Computed values

r²SCAN on HSE06 geometries predicts that the Hf$_{\mathrm{Ge}}$ defect in alpha-quartz germanium dioxide (charge +1, spin 1/2, about C1 symmetry, nucleus: Ge with 4 O at 1.73 to 1.76 Å, 3.59 Å from the atom with the most spin) (remark: the isotropic part lacks core polarization) has an isotropic ⁷³Ge hyperfine coupling a of 1.70 MHz and an axial ⁷³Ge hyperfine coupling b (A∥ = a + 2b) of -0.06 MHz. HSE06 predicts that Ag on Ge's site in diamond-cubic Ge (space group Fd-3m) (at the measured lattice, charge -2, spin 1/2, about Cs symmetry, nucleus: Ge with 3 Ge at 2.41 to 2.45 Å and 1 Ag at 2.43 Å, 3.95 Å from the atom with the most spin, mean of 2 alike) (remark: probably depends on the cell's size; sensitive to the k-mesh; the isotropic part lacks core polarization) has an isotropic ⁷³Ge hyperfine coupling a of -21.3 MHz and an axial ⁷³Ge hyperfine coupling b (A∥ = a + 2b) of -2.77 MHz.